TaSiC2 (P63mc) | DFT (PBEsol) | lowest Γ-point phonon frequency excluding acoustic modes (imaginary reported as negative): 64.35 cm⁻¹
ZnHgIn4S8 (F-43m, cubic) | SCAN | calculated Eg: 1.08 eV